Calculated properties

* monoclinic HfO2, tin incorporated on the hafnium sublattice adjacent to interstitial hydrogen, charge 0, spin 1/2, about C1 symmetry, nucleus: Hf with 7 O at 2.06 to 2.23 Å, 3.95 Å from the atom with the most spin: DFT-HSE06 (remark: this charge is never the stable one; the isotropic part lacks core polarization) smallest-magnitude principal value of the ¹⁷⁷Hf hyperfine tensor 6.12 MHz, ¹⁷⁷Hf HFC principal value Aii (second largest in magnitude) 6.49 MHz, hafnium-177 hyperfine interaction tensor eigenvalue farthest from zero 8.62 MHz